Calculated properties

rhombohedral MoV2TaSe6 in No. 146 / GGA-PBEsol / calculated bandgap energy 0.0 eV